At the r2SCAN+rVV10 level, monoclinic O3PoRa (P21/m) shows a hole mass (along a) of 0.19 m_e, a hole mass (normal to the ab plane) of 13 m_e and a hole mass (along b) of 13 m_e.
At the r2SCAN level, monoclinic Bi2O6SnZn (P21/c) shows a hole mass (at 26° from [101]) of 2.0 m_e, a hole mass (along b) of 3.7 m_e and a hole mass (at 10° from [10−1]) of 4.0 m_e.
According to r2SCAN, monoclinic B3H12N2Rb (P21/c) has a hole mass (along b) of 7.4 m_e and a hole mass (at 14° from the normal to the bc plane) of 21 m_e.
According to r2SCAN, AcP2O6Cl (C2/c) has a hole mass (at 7° from [10−1]) of 7.9 m_e, a hole mass (at 26° from the normal to the ab plane) of 11 m_e and a hole mass (along b) of 11 m_e.
According to r2SCAN+U, triclinic AgCoF4 (P-1) has a hole mass (at 2° from c) of 2.1 m_e.
At the r2SCAN level, monoclinic AmHfKO6Zr (Cm) shows a hole mass (at 6° from the normal to the ab plane) of 7.5 m_e, a hole mass (along b) of 8.6 m_e and a hole mass (at 6° from a) of 32 m_e.
According to r2SCAN, orthorhombic CdCu2S2Se2Sn (Fmm2) has a hole mass (along b) of 0.76 m_e, a hole mass (along c) of 1.1 m_e and a hole mass (along a) of 1.6 m_e.
At the r2SCAN+rVV10 level, monoclinic Ba2Br6Ge (P21/c) shows a hole mass (at 6° from c) of 1.3 m_e, a hole mass (at 6° from the normal to the bc plane) of 2.2 m_e and a hole mass (along b) of 2.5 m_e.
At the r2SCAN level, NaDyS2 (R-3m) shows a hole mass (in the ab plane) of 0.79 m_e and a hole mass (along c) of 2.5 m_e.
According to r2SCAN+rVV10, tetragonal As5ClSr8 (I-4) has a hole mass (in the ab plane) of 0.75 m_e and a hole mass (along c) of 1.1 m_e.
At the r2SCAN level, tetragonal Cs4F5Tl (I4) shows a hole mass (in the ab plane) of 24 m_e and a hole mass (along c) of 1.2 m_e.
At the r2SCAN+rVV10 level, monoclinic Ag2GeIn2Se6 (Cc) shows a hole mass (along c) of 0.88 m_e, a hole mass (along b) of 0.93 m_e and a hole mass (normal to the bc plane) of 3.2 m_e.
According to r2SCAN+rVV10, Tl3YBi2Se6 (C2/m) has a hole mass (at 7° from the normal to the ab plane) of 0.54 m_e, a hole mass (at 7° from a) of 1.0 m_e and a hole mass (along b) of 1.3 m_e.
According to r2SCAN+rVV10, orthorhombic Cs2Pd3Po4 (Fmmm) has a hole mass (along b) of 0.41 m_e, a hole mass (along a) of 0.47 m_e and a hole mass (along c) of 1.8 m_e.
According to r2SCAN+rVV10, tetragonal Rb10SSe4 (I4/m) has a hole mass (in the ab plane) of 6.7 m_e and a hole mass (along c) of 5.4 m_e.
At the r2SCAN level, monoclinic C3S2SeY6 (C2/m) shows a hole mass (along b) of 0.43 m_e, a hole mass (at 8° from c) of 0.45 m_e and a hole mass (at 8° from the normal to the bc plane) of 0.52 m_e.